Calculated properties

compound  space group  system  functional  remark  result
HfSiO4  I41/amd  F on O's site next to P on Si's site, charge -1, spin 1/2, about C1 symmetry, nucleus: Si with 4 O at 1.66 to 1.74 Å and 1 P at 2.45 Å, 2.45 Å from the atom with the most spin  r2SCAN on HSE06 geometries  this charge is never the stable one  local spin population from Voronoi analysis 0.032 electrons
thermal ALD of Mo on Mo(110) from MoCl4, then O2, then CH3OH  -  doses: 10 Pa for 2 s then 100 Pa for 10 s then 100 Pa for 10 s, with 5 s purges  a mean-field microkinetic model on RPBE//rev-vdW-DF2 (worse than guessing on published processes)  this model missed its lab check; saturation is unsure, as dense layers rebuild the surface; no growth of Mo; that may be false, as this functional puts deposition too far uphill  net growth per cycle (GPC) of Mo at 400 °C -0.052 atoms/nm²
vacuum-separated ZrO2 (-111) slab containing 6 cation layers and constructed from the monoclinic structure (space group P21/c)  -  1 Zr replaced by Ca in the middle of the film, with 1 O vacancy, per 44 Å² cell, no adsorbates  LDA on r2SCAN+rVV10 geometries  not checked against measurements  incorporation energy per Ca dopant from rocksalt CaO, with monoclinic ZrO2 as by-product 1.471 eV per Ca; doping-induced change in vacuum-level offset (absolute value) 0.08 eV
a single Zr adatom on Rh(100)  -  -  GGA-PBEsol  the same calculation in r2SCAN+rVV10 missed its lab check on barriers  Ea for hopping along the fast-diffusion direction 0.809 eV
protonolysis reaction InH2(CH3)(g) + H2(g) → InH3(g) + CH4(g)  -  -  transition-state theory with Eckart tunneling on PBE0-D3(BJ)//ωB97X-D3(BJ)  the same calculation in ωB97M-V missed its lab check on rates  log₁₀[k∞(100 °C)/(cm³ molec⁻¹ s⁻¹)] -29.6; log₁₀[k∞(200 °C)/(cm³ molec⁻¹ s⁻¹)] -26.2; log₁₀[k∞(300 °C)/(cm³ molec⁻¹ s⁻¹)] -23.8; log₁₀[k∞(400 °C)/(cm³ molec⁻¹ s⁻¹)] -22.1
a regular Si-N bond near the interface of Si3N4 on the polar faces of Al0.25Ga0.75N  -  1.1 Å into the amorphous Si3N4 from interface 2, the N face, (000-1), of Al0.25Ga0.75N against Si3N4, total charge 0, reaction: Si-N + HF → Si-F + H-N  r²SCAN  one path at one site in one model; the bonds that change differ from those named; may include a change elsewhere in the stack; not checked against measurements  Ea (forward) 3.13 eV; reverse barrier 3.48 eV; energy change of the reaction (products minus reactants) -0.35 eV
HfZrO4  Pc  Y on Zr's site, polar orthorhombic phase, Hf and Zr in alternate (001) planes, charge 0, spin 1/2, about C1 symmetry, nucleus: Zr with 7 O at 1.98 to 2.27 Å, 3.12 Å from the atom with the most spin  DD-PBE0 on HSE06 geometries  a lower, rearranged state exists; the isotropic part is numerically unsure by about 3 MHz; the isotropic part lacks core polarization  isotropic hyperfine parameter a for zirconium-91 2.53 MHz
α-Al2O3  R-3c  La on Al's site next to Zn on Al's site, charge 0, spin 1/2, about C1 symmetry, nucleus: Al with 6 O at 1.85 to 1.96 Å, 1.9 Å from the atom with the most spin  HSE  the isotropic part lacks core polarization  smallest-magnitude principal value of the ²⁷Al hyperfine tensor -8.04 MHz; ²⁷Al principal hyperfine constant Aii (middle in magnitude) -14.0 MHz; largest-magnitude principal value of the ²⁷Al hyperfine tensor -14.0 MHz
bare Co(0001)  -  band of the symmetric Co-Cl stretch of Cl bonded to three Co (mixed with the motion of the slab's own bonds; one mode per cell) at the reacting site after the step MoOCl4 → MoOCl3* + Cl*, 0.8 nm² cell  r2SCAN+rVV10  such values missed their lab check in r2SCAN+rVV10; the product may have lower forms  harmonic frequency ω 316 1/cm
vacuum-separated ZrO2 (-111) slab containing 6 cation layers and constructed from the monoclinic structure (space group P21/c)  -  with 2 H2O taken up on each face, doped with 1 La for Zr and 1 interstitial H per 44 Å² cell, dopants in the outermost cation layer  r2SCAN+rVV10  not checked against measurements; sensitive to the arrangement of H; the k-mesh can miss a band edge  IE (dopant-side face) 5.93 eV; ionisation potential of the surface furthest from the dopants 6.61 eV; electron affinity χ on the dopant side 1.72 eV; electron affinity Eea of the film face away from the dopants 2.40 eV; computed band gap (counting any surface states) 4.21 eV
surface reaction NbI5* + H* ⟶ NbI4* + HI* over Si-terminated NbSi2(10-12) with 9.8 nm⁻² of preadsorbed H  -  simulation cell of 1.53 nm² in the surface plane  harmonic transition-state theory on optB88-vdW//rev-vdW-DF2  the same calculation in rev-vdW-DF2 missed its lab check on clean surfaces' barriers; the surface itself rearranges; the layer rearranges into a higher form than its reference, and a lower one may exist; the barrier may be too high, as the path starts above the reactants' lowest state; may be too fast, as any rise to the separated fragments isn't counted  log₁₀(k1/s⁻¹), forward step, per site with θ = 1 for each adsorbed reactant, T = 200 °C -5.8; log₁₀(k1/s⁻¹), forward step, per site with θ = 1 for each adsorbed reactant, T = 300 °C -2.4; log₁₀(k1/s⁻¹), forward step, per site with θ = 1 for each adsorbed reactant, T = 400 °C -0.1
rutile tin dioxide  -  point defect Au_Sn, charge 0, spin 1/2, about C2h symmetry, nucleus: Sn with 6 O at 2.05 to 2.09 Å, 3.71 Å from the atom with the most spin, mean of 4 alike  HSE  the isotropic part lacks core polarization  isotropic ¹¹⁹Sn hyperfine coupling constant A_iso -7.99 MHz; A_dip(¹¹⁹Sn) (A∥ = A_iso + 2A_dip) -1.20 MHz
the reaction Hf(cyclo[CCHCHCHCH])(Cp)* → Hf(Cp)* + cyclo[CCHCHCHCH]* on Si-terminated HfSi(210) (axes b < c < a)  -  -  rev-vdW-DF2  this method missed its lab check  Ea from the adsorbed reactant 0.94 eV
interstitially incorporated Nb in amorphous TaB2  -  largest interstitial voids as initial sites, relaxed, arithmetic mean over sites  RPBE on r2SCAN geometries  the same calculation in r2SCAN missed its lab check; a learned potential made the glass; other atoms move most in some hops; single hops understate the barrier to diffusion  minimum single-hop barrier 2.97 eV; transition-state solution energy for the easiest hop, relative to bulk niobium 2.69 eV
bixbyite In2O3  Ia-3  Sn on In's site next to interstitial O, charge +1, C1 symmetry, local vibrational mode: the only one found about its light atoms, mainly a stretch of O-O  r²SCAN  its lab check passed, but had no case like this  harmonic frequency ω 931 1/cm; harmonic LVM frequency with the defect's ¹⁶O replaced by ¹⁸O 905 1/cm; ω_harm (¹⁶O → ¹⁸O at an O 1.48 Å from the defect O) 906 1/cm
titanium-doped ZrO2 in the polar Pca2_1 phase, Ti on 12.5% of cation sites  -  Zr28Ti4O64 SQS (one configuration), (001) film strained biaxially by -2%, collective polarization reversal with role reversal of polar and spacer layers  HSE06 on r2SCAN+rVV10 geometries  not checked against measurements  energy barrier for polarization reversal 42.6 meV per formula unit
sphalerite (zinc sulfide)  -  Cl_S–Vac_S pair, most favourable atomic arrangement for each defect charge  HSE  the pair may not be bound; not checked against measurements  charge-state +3 relaxation volume, Fermi level pinned to the valence band edge 34.4 Å3; charge-state +3 relaxation volume, Fermi level pinned to the conduction band edge 64.7 Å3; lower bound over defect orientations of the formation energy change per unit tensile biaxial strain in the (001) plane, charge +3, Fermi level at VBM -133 meV/%; upper bound over defect orientations of the formation energy change per unit tensile biaxial strain in the (001) plane, charge +3, Fermi level at VBM -132 meV/%; strain sensitivity of the defect formation energy under [110] uniaxial tensile stress, signed minimum over orientations (q = +3, Fermi level at VBM) -70 meV/%; max ∂E_form/∂ε for [110] uniaxial stress, tension positive, maximum taken over orientations, charge state q = +3, εF = VBM -64 meV/%
a-HfO2/a-In3GaZn2O8 stack  -  interstitial H (charge +1; 0.7 Å into the amorphous HfO2 from the interface; nearest its centre are H at 0.0 Å, O at 1.0 Å and O at 2.3 Å) in a stack  PBEsol on HSE06 geometries  atoms' shifts narrowly missed their lab check; one small model of the interface  initial-state O 1s binding energy shift due to the defect, for a single atom 2.9 Å from the defect centre 0.11 eV; initial-state O 1s binding energy shift due to the defect, for a single atom 3.0 Å from the defect centre 0.15 eV; initial-state Ga 2p binding energy shift due to the defect, for a single atom 3.0 Å from the defect centre 0.11 eV; initial-state In 3d binding energy shift due to the defect, for a single atom 3.1 Å from the defect centre 0.14 eV; initial-state In 3d binding energy shift due to the defect, for a single atom 3.2 Å from the defect centre 0.21 eV; initial-state O 1s binding energy shift due to the defect, for a single atom 3.3 Å from the defect centre 0.03 eV
α-cristobalite SiO2(101) with 4.9 single silanols per nm²  -  gain peak (mostly the rock of CH3 bonded to C) in the infrared difference spectrum (after less before, reacting groups only, field normal to the surface, 20 cm-1 line width) of the step O-HfCl3* + tBuOH → O-HfCl2(OtBu)* + HCl (earlier: HfCl4 binds at O-H and loses Cl as HCl), 1.6 nm² cell  r2SCAN+rVV10  not checked against measurements; the product may have lower forms  IR intensity increase ΔI per cell, as one line of the same peak height 7.9 km/mol
amorphous Ga-Zn-O with Ga:Zn = 2:1  -  O atom (bonded to 2 Ga and 1 Zn at 1.82 to 1.97 Å) (the higher in coupling of 2 such), defect-free quenched configuration #8  r2SCAN with semicore states  such values missed their lab check; a learned potential made the glass  ¹⁷O quadrupolar coupling constant C_Q 5.96 MHz
clean MgO(100) surface  -  surface Mg atom (bonded to H and 5 O; level with the adsorbate-free surface's top heavy atom) beside intact adsorbed SiH2(NEt2)2, adsorbed at an areal density of 0.57/nm²  PBEsol ΔSCF on r2SCAN+rVV10 geometries  its lab check passed, but had no case like this  Mg 2p3/2 core-level shift with respect to the substrate line 0.52 eV
the aqueous cleavage of the B-N bond of B(NH2)2-NHB(NH2)2 (a cluster model of boron nitride) by HF2⁻  -  3 further explicit waters, etchant at 1 mol/L, associative path  LC-ωPBE-D3(BJ)/SMD//B3LYP-D4  this method missed its lab check; the change with temperature is unreliable  log10(k_Eyring/s⁻¹) per bond at 80 °C with 1 mol/L etchant 1.9
amorphous oxide with a metal composition of In:Ga:Zn = 2:1:3  -  O atom (bonded to 3 In and 1 Ga; 3.38 Å from the defect) at an O vacancy holding one H (charge +1; as H on metal; the missing O was bonded to 1 Ga and 3 Zn; nearest metals Zn at 1.8 Å, Zn at 2.0 Å, Zn at 2.3 Å, Ga at 2.9 Å and Zn at 3.4 Å)  HSE06 on r2SCAN geometries  such values missed their lab check; a learned potential made the glass  ¹⁷O quadrupolar coupling constant C_Q -2.52 MHz
Si(111), with one OH on each top Si atom  -  ordered monolayer of the silanetriol C10H7F17O3Si (O-H* + R-Si(OH)3 → O-Si(OH)2R* + H2O, R = 1H,1H,2H,2H-perfluorodecyl)  rev-vdW-DF2  not checked against measurements; the silanes aren't cross-linked; a small difference, which magnifies errors  reaction energy ΔEr per molecule inserted into the monolayer (from 2.23 to 2.61 molecules/nm², negative if downhill) -1.5 eV; reaction energy ΔEr per molecule inserted into the monolayer (from 2.61 to 3.13 molecules/nm², negative if downhill) -1.7 eV
pristine Al(111)  -  Cl atom (bonded to Al of the surface; one of 2 alike) of intact adsorbed Si2Cl6, adsorbed at an areal density of 0.91/nm²  RPBE ΔSCF on r2SCAN+rVV10 geometries  its lab check passed, but had no case like this; partly dissociated, with a bond stretched by over 18%; at best metastable, as a reacted form is lower  Cl 2p3/2 BE (vs. EF, one-point calibration to experiment) 198.72 eV
H interstitial near the HfSiO4–Si(001) interface  -  amorphous HfSiO4 side, 0.2 Å from Si/HfSiO4 interface 1 at the upper Si(001) face, +1 charge state bonded to 1 Si, -1 state to 1 Si  HSE  one site in one model; one charge is only metastable; its rebonding leaves an atom further out short of a bond; not converged with the cell's size; this method missed its lab check; includes rebonding  vertical transition level relative to the Si valence band maximum, q = 0 → +1 0.00 eV; relaxation energy after the vertical transition from charge 0 to +1 2.02 eV; ΔQ = (Σ mi ΔR_i²)^½ between charge states +1 and 0 16.3 amu^½ Å
cyclo[CH2CH2CH2CHCH]* → cyclo[CH2CH2CHCHCH]* + H* on Ir(100)  -  -  harmonic transition-state theory on r2SCAN+rVV10//rev-vdW-DF2  the same calculation in rev-vdW-DF2 missed its lab check on barriers  base-10 logarithm of the forward reaction rate constant in s⁻¹ at 200 °C 10.1; base-10 logarithm of the forward reaction rate constant in s⁻¹ at 300 °C 10.6; base-10 logarithm of the forward reaction rate constant in s⁻¹ at 400 °C 11.0; log10 of the site-normalized backward rate constant in s⁻¹ at unit coverages, 300 °C 4.8; log10 of the reaction probability per incident gas molecule at 300 °C 0.0
bare WC(0001), ending in W  -  ordered monolayer of the carboxylic acid C9H18O2 (R-COOH → RCOO* + ½ H2, R = octyl), 2-molecule cell, 5.47 molecules/nm²  rev-vdW-DF2  not checked against measurements  ΔE_rxn per molecule (vs uncoated surface + gas, negative if favourable) -2.65 eV; area-normalized reaction energy with respect to the uncoated substrate and the vapor (negative values favorable) -14.5 eV/nm²; substrate work function before coating 5.11 eV
oxidation of the Si–Si bond in the silicon cluster model Si(OH)3-SiH2F by HO2⁻ in aqueous solution  -  explicit solvation by 3 extra waters, 1 molar etchant, oxidation in more than one elementary step  B3LYP-D4/C-PCM  this method missed its lab check  rise in G at 25 °C evaluated between the same two points as the ωB97M-V barrier 29.3 kJ/mol
cubic yttrium oxide  Ia-3, #206  point defect Vac_Y, at the Y site with 6 O neighbors (average distance 2.28 Å), spin moment 0 μB in the -1 charge state and 1 μB in the -2 charge state, with the -2 charge state in a metastable structure  HSE  one charge is never the lowest (negative U); a lower electronic state was found; one vibration describes it poorly; the host also self-traps holes; such barriers missed their lab check, and real ones can be far lower  classical activation energy for hole capture at charge -2, from the CC diagram 0.26 eV
the gas-phase protolysis SiH(CH3)(OH)2 + H2O → SiH(OH)3 + CH4  -  -  transition-state theory with Eckart tunneling on ωB97M-V//ωB97X-D3(BJ)  this method missed its lab check on rates  log10 of the fraction of collisions leading to reaction at 100 °C (high-pressure limit) -26.6; log10 of the fraction of collisions leading to reaction at 200 °C (high-pressure limit) -22.3; log10 of the fraction of collisions leading to reaction at 300 °C (high-pressure limit) -19.4; log10 of the fraction of collisions leading to reaction at 400 °C (high-pressure limit) -17.4
4H-silicon carbide  P63mc, #186  complex formed by substitutional Sc on the Si site and substitutional vanadium on the Si site, on two quasi-cubic Si lattice sites, total spin moment 1 μB in the +1 charge state and 0 μB in the 0 charge state, a metastable rather than ground state in the 0 charge state  DD-r2SCAN  -  ΔQ in the one-dimensional configuration coordinate diagram (+1/0) 1.08 amu^½ Å; max. atomic displacement, +1/0 0.14 Å